Simulation summary

Calculations on MnFeNi in P3m1 with MACE-MPA-0 (machine-learned potential) yield a B_0 of 128 GPa.
With PET-OMat-S (machine-learned potential), we obtain for ordered SnPbS₀.₅SeTe₀.₅ in Pmmm, No. 47 a B_0 of 46 GPa.
With DFT (PBEsol), we obtain for Cs₂AgInBrCl₅ in I4mm, No. 107 a B_0 of 32 GPa.
Calculations on Hg4Zn2Se2STe3 in Pm with Stillinger-Weber (force field) yield a B_0 of 52 GPa.